DFT results

orthorhombic Pt$_4$Ir$_3$ [Imm2, #44], at the lattice parameters of Ir$_3$Co$_4$ by DFT-PBEsol -> near-Fermi-level density of states (DOS, window half-width ≈ 0.2 eV) 1.008 states/eV per atom
SmFeSi [P4/nmm] by DFT-PBEsol -> mean atomic volume 17.9 Å³ per atom
tetragonal La$_2$SmO$_4$Cl [P4/mmm, #123] by DFT-PBEsol -> mean atomic volume 18.1 Å³ per atom
C18H10Cl2O2S2 [P-1], +1.5% uniaxial strain along [100] by r2SCAN+D3(BJ) (remark: doubtful) -> directionally averaged hole effective mass (harmonic mean) 4.601 m_0
tetragonal Ir$_2$CoFe$_{13}$ [P4/mmm, #123] by optB86b-vdW+SOC -> magnetic moment 2.16 μ_B/atom
ZnNbVO6 [Cm] by DFT (LDA) (remark: doubtful) -> average electron effective mass 2.73 m_0
rhombohedral Al$_2$SrAs$_2$ [R-3m, #166] by r2SCAN+rVV10 -> average electron effective mass 0.33 m_0
orthorhombic Lu$_2$SeO$_5$ [Aem2, #39], at the lattice parameters of Bi$_2$SeO$_5$ by rVV10 (remark: doubtful) -> directionally averaged hole effective mass (harmonic mean) 6.860 m_0
Ti5TaSb2 [P-4m2] by DFT-r2SCAN -> heat of formation -0.37 eV per atom
CaMgPd2Si2 [P-3m1], +1% uniaxial strain along [11-20] by DFT-r2SCAN -> mean atomic volume 18.3 Å³ per atom
cubic Zr$_4$P [Pm-3m, #221] by LDA (VWN) -> calculated E$_{gap}$ 0.00 eV
orthorhombic ZnLiCa$_2$Ba$_2$ [Amm2, #38] by PET-OMat-S (machine-learned potential) -> heat of formation -0.07 eV per atom